First-principles data

monoclinic HfO2 in P21/c, In on Hf's site next to N on O's site, charge +3, spin 1/2, on the O site with 3 Hf at a mean 2.08 Å, about C1 symmetry, nucleus: Hf with 7 O at 2.03 to 2.31 Å, 3.1 Å from the atom with the most spin by DD-PBE0 on HSE06 geometries => net spin on the atom (in its Voronoi cell) 0.009 electrons
3C-SiC in F-43m, B on C's site next to a vacancy of C, 3C polytype, charge 0, spin 1/2, about Cs symmetry, nucleus: Si with 3 C at 1.87 to 1.92 Å, with the most spin by DD-PBE0 on HSE06 geometries => net spin on the atom (in its Voronoi cell) 0.176 electrons